Simulation summary

Crystal  Space group  Case  Theory  Remark  Result
KInP2S7  C2  at 1 GPa  LDA  doubtful  hole mass (harmonic mean over directions) 1.023 m_e
TiCr₅Ga₂  P4̄m2  -  OFR2  -  formation energy -0.05 eV per atom
TaVS₄  C2/m  -  vdW-DF2  -  net magnetic moment 0.28 μB per atom
SrAuTeF  P4/nmm  -  LDA  -  hole mass (harmonic mean over directions) 0.296 m_e
TaCl3Br  C2/m  -  SCAN  -  mean electron effective mass 2.18 electron masses
SrHOCl  P6₃mc  -  mBJ  doubtful  hole mass (harmonic mean over directions) 8.206 m_e
Fe₂InSi  P4/mmm  NM calculation  HISS  -  theoretical band gap 0.00 eV
Cd₅Be₃S₇Te  Cm  uniaxial [010] strain of -1%  PBEsol  -  hole mass (harmonic mean over directions) 0.506 m_e; energy relative to the unstrained cell 0.523 meV/atom; uniaxial stress, positive in tension -0.684 GPa
Zr₅SSe₉  P3m1  -1% (0001) biaxial strain  HSE06+D3  -  strain normal to the (0001) plane 0.421 %
Nb₂Mo₅  I4/mmm  uniaxial [110] strain of -1.6%  r²SCAN  -  lattice constant a 3.174 Å; lattice constant c 22.47 Å; density 9.769 g/cm³; mean distance to the nearest neighbour 2.717 Å; shortest distance from Nb to its first shell of neighbours 2.749 Å; longest distance from Nb to its first shell of neighbours 2.815 Å
FeCo4Pt  P6/mmm  +3% shear strain between [0001] and [11-20]  HSE06  -  theoretical band gap 0.00 eV
C8H10P2  P21/c  -  HSE06+D3(BJ)  -  theoretical smallest direct gap 4.567 eV